* wurtzite BeO, N on the O site, charge -1: HSE06 hybrid DFT N–Be distance to the 3 nearest Be neighbors 1.59 Å, longitudinal force constant Φ_L(N–Be) for the 3 Be atoms nearest to N 13.0 eV/Å², interatomic distance r(N–Be) to the 4th closest Be atom 1.60 Å, spring constant along the line from nitrogen to the 4th closest beryllium atom 11.9 eV/Å²